Calculated properties

GaAl7N6P2 (P1), neutral N vacancy (site 5 of 6), 32-atom cell by vdW-DF-C09 (remark: doubtful) -> net spin moment of the cell 0.399 μB, largest spin moment on one atom 0.094 μB